First-principles data

## B-doped anatase TiO2 (3 B substituting for Ti and 1 interstitial B per 16 formula units), most stable of the configurations tested, unstressed
DFT (PBEsol) results
remark: the same calculation in r2SCAN+rVV10 missed its lab check; the rutile cell can't hold a distortion that may lower it; these methods wrongly put other TiO2 phases below rutile
energy with the rutile phase taken as zero: 9.4 meV per formula unit

## α-PbO2-type TiO2 with 2 Al and 1 Mo both substituting for Ti per 16 formula units, most stable of the configurations tested, unstressed
DFT (PBEsol) results
remark: the same calculation in r2SCAN+rVV10 missed its lab check; these methods wrongly put other TiO2 phases below rutile; the α-PbO2-type cell's phonons weren't tested
energy with the rutile phase taken as zero: -9.7 meV per formula unit

## α-PbO2-type TiO2 with 1 La and 1 V both substituting for Ti per 16 formula units, most stable of the configurations tested, unstressed
HSE06 on r2SCAN+rVV10 geometries results
remark: the same calculation in r2SCAN+rVV10 missed its lab check; the rutile cell is partly reconstructed; the rutile cell can't hold a distortion that may lower it; the α-PbO2-type cell is partly reconstructed; these methods wrongly put other TiO2 phases below rutile; the α-PbO2-type cell's phonons weren't tested
energy with the rutile phase taken as zero: -32.2 meV per formula unit

## α-PbO2-type TiO2 with 4 Zn and 8 Sb both substituting for Ti per 12 formula units, most stable of the configurations tested, unstressed
DFT (PBEsol) results
remark: the same calculation in r2SCAN+rVV10 missed its lab check; these methods wrongly put other TiO2 phases below rutile; the α-PbO2-type cell's phonons weren't tested
energy with the rutile phase taken as zero: 148.7 meV per formula unit

## α-PbO2-type TiO2 with 1 Nd and 1 Ta both substituting for Ti per 16 formula units, most stable of the configurations tested, unstressed
HSE06 on r2SCAN+rVV10 geometries results
remark: the same calculation in r2SCAN+rVV10 missed its lab check; the rutile cell is partly reconstructed; the rutile cell can't hold a distortion that may lower it; the α-PbO2-type cell is partly reconstructed; the frozen 4f shell biases this method; these methods wrongly put other TiO2 phases below rutile; the α-PbO2-type cell's phonons weren't tested
energy with the rutile phase taken as zero: -44.5 meV per formula unit

## brookite TiO2 with 2 substitutional In_Ti and 1 V_O in 16 formula units, most stable of the configurations tested, unstressed
HSE06 on r2SCAN+rVV10 geometries results
remark: the same calculation in r2SCAN+rVV10 missed its lab check; the rutile cell can't hold a distortion that may lower it; these methods wrongly put other TiO2 phases below rutile; the brookite cell's phonons weren't tested
energy with the rutile phase taken as zero: -35.5 meV per formula unit

## TiO2 (anatase, 16 f.u.) with Ti partially replaced by 1 In and 1 Ta, most stable of the configurations tested, unstressed
HSE06 on r2SCAN+rVV10 geometries results
remark: the same calculation in r2SCAN+rVV10 missed its lab check; the rutile cell can't hold a distortion that may lower it; these methods wrongly put other TiO2 phases below rutile
energy with the rutile phase taken as zero: -73.1 meV per formula unit

## TiO2 (anatase, 16 f.u.) with Ti partially replaced by 1 Ga and 1 Sb, most stable of the configurations tested, unstressed
r2SCAN+rVV10 results
remark: this method missed its lab check; these methods wrongly put other TiO2 phases below rutile
energy with the rutile phase taken as zero: 38.5 meV per formula unit